Cr$_{3}$C$_{2}$ (chrome carbide) in Cmcm, #63 by HSE12 -> density of electronic states g(E) within roughly 0.2 eV on either side of the Fermi level 0.335 states/eV per atom
AlTiN$_{2}$ in R$\bar{3}$m, #166 by SCAN -> density of electronic states g(E) within roughly 0.2 eV on either side of the Fermi level 0.324 states/eV per atom, mean magnitude of the group velocity on the Fermi surface 5.066 10⁵ m/s
InAu2Sb in P21/m by PBEsol -> density of electronic states g(E) within roughly 0.2 eV on either side of the Fermi level 0.423 states/eV per atom
ZnPb$_{2}$Te$_{3}$ in Immm, #71 by HSE06 -> density of electronic states g(E) within roughly 0.2 eV on either side of the Fermi level 0.037 states/eV per atom